Simulation summary

DFT-r2SCAN gives orthorhombic Sr6Au5 in No. 71 a bare Drude plasma energy of 3.40 eV, a lowest bare plasma energy over all polarisations of 2.90 eV, a lowest plasmon frequency of 9.75 eV, a Q_LSP (−ε′/ε″) at 633 nm of 1.4, an αs (opaque sample) of 36 % and a T_vis of a 10 nm film of 65 %.

DFT-r2SCAN gives tetragonal La2RuPN in No. 129 a bare Drude plasma energy of 2.51 eV, a lowest plasmon frequency of 12.93 eV, an αs (opaque sample) of 56 %, a T_vis of a 10 nm film of 35 %, a width of the hyperbolic region of 0.00 eV and an average imaginary part of the interband relative permittivity (800–2500 nm) of 22.